Sr6Y3Cu8FeO22 in Pmm2, orthorhombic; r2SCAN+U; heat of formation: -2.1 eV atom⁻¹
antifluorite Rb2O in Fm-3m, cubic; r2SCAN; heat of formation: -1.1 eV atom⁻¹ [expt.: formation enthalpy = -78.9 kcal/mol, or -1.14 eV/atom (marked doubtful in source)]